Calculated properties

When the reaction (CH3)2NNH2* → N(CH3)2* + NH2* on Ru(0001) precovered with 1.9 (EtCp) per nm² (in-plane cell area 1.59 nm²) is calculated with RPBE//rev-vdW-DF2 (remark: the reactant is unbound in this method, so this means little), the activation barrier from the adsorbed reactant is 0.45 eV.

We ran DFT (LDA) on polar orthorhombic (Pca21) Hf0.5Zr0.5O2 with Y on 6.25% of the cation sites, Ge on 3.12% of the cation sites and compensating vacancies on 1.56% of the O sites (stress-free, one quasi-random Zr15Hf14Y2GeO63 cell) (remark: not checked against measurements) and found that its lattice constant a is 5.192 Å, its lattice constant b is 5.014 Å and its lattice constant c is 5.038 Å.

When the reaction SiH2Cl2(g) → SiHCl2* + H* (dissociative adsorption) at two neighbouring top atoms (bare C and bare C) on 4H-SiC(000-1) that is otherwise covered with H (A = 0.98 nm² per surface cell) is calculated with RPBE//r2SCAN+rVV10 (remark: not checked against measurements), the adsorption energy before reaction (negative if bound) is 0.17 eV and the reaction energy (from the separated reactants to the product) is -3.49 eV.

We ran DFT (r2SCAN) on an O atom (bonded to 2 In and 2 Zn; 2.68 Å from the defect) at an O vacancy (charge 0; the missing O was bonded to 2 In and 1 Zn; nearest metals In at 1.7 Å, Zn at 2.0 Å, In at 2.2 Å, In at 3.1 Å and Zn at 3.8 Å) in a-In-Zn-O (cation ratio In:Zn = 1:1) (remark: such values missed their lab check; a learned potential made the glass) and found that its quadrupole coupling C_Q of ¹⁷O is 3.89 MHz and its field-gradient asymmetry η is 0.37.

We ran DFT (r2SCAN) on Ta,N-codoped polar orthorhombic ZrO<sub>2</sub> (Pca2₁) with Ta on 3.12% of cation sites and N on 1.56% of anion sites (fully relaxed, one Zr<sub>31</sub>TaO<sub>63</sub>N special quasirandom structure (SQS), single-domain, x_1 along the long axis and x_3 along P, with P referenced to fluorite) (remark: not checked against measurements) and found that its elastic constant C44 is 86 GPa, its elastic constant C55 is 83 GPa and its elastic constant C66 is 121 GPa.

We ran rev-vdW-DF2 on CH3CCHCCH2 adsorbed on Co/Si-terminated CoSi2(110) (remark: this method missed its lab check) and found that its formation energy (against CH4(g) and H2(g)) is 4.00 eV.

We ran r2SCAN+rVV10//rev-vdW-DF2 on Ti(CH2)(CH3) adsorbed on Si-terminated TiSi(210) (axes b < c < a) (remark: the same calculation in rev-vdW-DF2 missed its lab check) and found that its formation energy (against Ti(s), CH4(g) and H2(g)) is 1.06 eV.

We ran B2GP-PLYP-D3(BJ)//ωB97X-D3(BJ) on H⁻ formation from gaseous NH<sub>2</sub>F by electron-induced ion-pair dissociation, leaving NHF⁺ (remark: not checked against measurements; a ground state's spin is unsure) and found that its thermochemical threshold energy at 0 K is 15.02 eV.

When a Ga atom (bonded to 4 O; 3.91 Å from the defect) at an O vacancy (charge +2; the missing O was bonded to 1 In, 1 Ga and 2 Zn; nearest metals Ga at 2.0 Å, Zn at 2.1 Å, Zn at 2.6 Å, In at 2.7 Å and Zn at 3.2 Å) in amorphous InGaZnO_x (In/Ga/Zn molar ratio 1/1/4) is calculated with DFT (r2SCAN) (remark: not checked against measurements; a learned potential made the glass; includes a lasting rearrangement of the glass; without the cell's charged background, about 0.2 eV higher per unit of positive charge; with the core hole its sign may differ), the initial-state Ga 1s binding-energy shift (relative to its element's mean in the defect-free film) is 0.06 eV and the initial-state Ga 1s binding-energy shift (relative to the same atom without the defect) is -0.45 eV.

When the reaction Ru(C6H6)(chd) → C12H13Ru* + H* (by C-H scission; Ru(C6H6)(chd) = (benzene)(1,3-cyclohexadiene)ruthenium) on bare tungsten(110) (lateral cell area 1.13 nm², under 10 Pa of gas) is calculated with transition-state theory on rev-vdW-DF2//r2SCAN+rVV10 (remark: this method missed its lab check on sticking probabilities; crowded by its periodic images; the adsorbed molecule has a nearly broken bond), the Arrhenius activation energy of the reaction from the adsorbed state (250 °C) is 0.99 eV and the log10 of the rate constant of the reaction from the adsorbed state in s⁻¹ (250 °C) is 3.5.

When a C atom (in C6H15InN; bonded to 2 H, C and In) of reacted (3-dimethylaminopropyl)dimethylindium (split into C6H15InN (on Cu) and CH3 (on Cu)) on clean (111) surface of copper (adsorbate coverage of 1.14 per nm²) is calculated with r2SCAN+rVV10 (remark: other products may be lower), the bond length C-H is 1.10 Å, the bond length C-C is 1.52 Å, the bond length C-In is 2.23 Å and the height above the adsorbate-free surface's top heavy atom is 3.6 Å.

We ran ωB97M-V//ωB97X-D3(BJ) on e + BCl<sub>2</sub>(OH<sub>2</sub>) → Cl + BCl(OH<sub>2</sub>)+ + 2e (dissociative ionization, gas phase) (remark: not checked against measurements) and found that its thermochemical threshold energy at 0 K is 11.00 eV.

When a C atom (bonded to H, 2 C and Ru, and to Ti of the surface; C-C 1.44 Å, C-Ru 2.22 Å, C-surface Ti 2.52 Å) of intact adsorbed RuCp2 on pristine (001) facet of C54-type TiSi<sub>2</sub> (adsorbate coverage of 0.64 per nm²) is calculated with PBEsol ΔSCF on r2SCAN+rVV10 geometries (remark: not checked against measurements; the thin slab distorts; the surface is metastable, as it has a lower form; partly dissociated, with a bond stretched by over 18%), the core-level C 1s binding-energy shift (relative to C bonded to H, 2 C and Ru in gaseous RuCp2, after adding the adsorbate-free surface's work function) is -1.15 eV.

When a-Al<sub>5</sub>W (prepared by the melt-quenching technique) is calculated with DFT (PBEsol) (remark: a learned potential made the glass), the typical distance from W to the nearest W is 2.74 Å, the typical distance from W to the nearest Al is 2.61 Å and the typical distance from Al to the nearest Al is 2.62 Å.

We ran harmonic transition-state theory on r2SCAN+rVV10//rev-vdW-DF2 on HCOOH* → COOH* + H* on ethylbenzene-precovered Mo(110) (1.7 molecules/nm²) (1.75 nm² cell, PhEt: ethylbenzene) (remark: the same calculation in rev-vdW-DF2 missed its lab check on clean surfaces' barriers; the barrier may be too high, as the path starts above the reactants' lowest state; the search may have missed a lower arrangement of the layer) and found that its log10 of the forward rate constant in s⁻¹ (200 °C) is 10.0, its log10 of the forward rate constant in s⁻¹ (300 °C) is 10.6, its log10 of the forward rate constant in s⁻¹ (400 °C) is 11.0 and its log10 of the backward rate constant in s⁻¹ (300 °C, per site at unit coverages) is 3.9.

We ran r2SCAN + Kubo-Greenwood on PBEsol geometries on carbon atoms inserted at random interstitial positions in Co in P6<sub>3</sub>/mmc, hexagonal (c = 12.0/100 per lattice site, FM starting guess, static ions, averaged over current directions) (remark: not checked against measurements; functionals differ widely on it; this functional tends to overestimate metals' moments) and found that its residual resistivity of one spin channel alone (spin parallel to the starting moments) is 120 μΩ cm and its residual resistivity of one spin channel alone (spin antiparallel to the starting moments) is 160 μΩ cm.

When adsorbed MoO<sub>2</sub>Cl<sub>2</sub> + adsorbed H → adsorbed MoO<sub>2</sub>Cl + adsorbed HCl on Si-terminated Mo<sub>3</sub>Si(110) is calculated with rev-vdW-DF2 (remark: this method missed its lab check), the activation barrier from the separately adsorbed reactants is 1.17 eV.

When gaseous YMe (name: methylyttrium) is calculated with B2GP-PLYP-D3(BJ)//ωB97X-D3(BJ) (remark: not checked against measurements), the vertical ionization energy is 6.08 eV and the adiabatic ionization energy is 6.08 eV.

We ran r2SCAN + harmonic transition-state theory on an additional N atom in a-WN (average over structural realizations, tunnelling omitted) (remark: not checked against measurements; a cell of the glass isn't fully settled; a saddle's energy may be too low, if the glass itself settled; one hop may have a higher saddle; leaves out a cell with no converged saddle; exchange with the host's own atoms wasn't searched, and may be easier; for H in metallic glasses such barriers are mostly above the measured ones; a learned potential made the glass; may be off by several orders of magnitude) and found that its log10 of the diffusivity in m²/s (25 °C) is -53.1, its log10 of the diffusivity in m²/s (100 °C) is -43.7 and its log10 of the diffusivity in m²/s (400 °C) is -27.2.

We ran harmonic transition-state theory on r2SCAN+rVV10//rev-vdW-DF2 on bond cleavage in Ta(NH<sub>2</sub>)Cl<sub>3</sub>* yielding Ta(NH)Cl<sub>3</sub>* + H* on ε-TaN(10-11) terminated by N atoms (remark: the same calculation in rev-vdW-DF2 missed its lab check on barriers; the saddle is mainly another motion than the bond's breaking; further bonds break past the saddle) and found that its log10 of the forward rate constant in s⁻¹ (200 °C) is 3.1, its log10 of the forward rate constant in s⁻¹ (300 °C) is 4.8, its log10 of the forward rate constant in s⁻¹ (400 °C) is 6.0 and its log10 of the backward rate constant in s⁻¹ (300 °C, per site at unit coverages) is -5.6.

When the reaction Ru(tmm)(CO)3 → Ru(tmm)(CO)2* + CO* (Ru(tmm)(CO)3 = tricarbonyl(trimethylenemethane)ruthenium) at a full inhibitor layer of 1-hexyne (bound by BuCCH → C6H9* + ½ H2; 5.6 per nm²) on bare TiN(100) (1.78 nm² cell) is calculated with optB88-vdW//r2SCAN+rVV10 (remark: not checked against measurements; the inhibitors move aside, over an unknown barrier), the reaction energy (from the separated reactants to the adsorbed products) is 1.36 eV.

We ran r2SCAN+rVV10 on r2SCAN geometries on the recoil ejection of NH2 from the surface of aminated monoclinic HfO2(001), with 3.8 bridging NH2 and 3.8 bridging OH per nm² (NH<sub>2</sub> launched as a whole along the outward normal, its N having 2 bonds to surface Hf and lying 0.82 Å below the outermost atom, 1.06 nm² surface cell, T = 0 K) (remark: not checked against measurements) and found that its frozen-atom removal energy (to take neutral NH2 far away with every atom frozen) is 5.16 eV.

When the Si(CF<sub>3</sub>)⁻ + H dissociation channel of electron attachment to an isolated SiH(CF<sub>3</sub>) molecule is calculated with r2SCAN-D4//ωB97X-D3(BJ) (remark: not checked against measurements), the thermochemical threshold energy at 0 K is 1.07 eV.

We ran ωB97M-V/SMD//B3LYP-D4 on the aqueous cleavage of the Si-Ge bond of SiH(GeH3)2-GeH3 (a cluster model of SiGe) by HF2⁻ (3 further explicit waters, etchant at 1 mol/L, associative path) (remark: this method missed its lab check) and found that its electronic energy of the fourth transition state relative to the separated reactants (2 H transfers) is 32.9 kJ/mol and its electronic energy of the product complex relative to the separated reactants is -89.9 kJ/mol.